First-principles data

Formula; Symmetry; Method; Calculated band-gap energy [eV]
PTO (PbTiO₃); #140; PBE+U; 2.16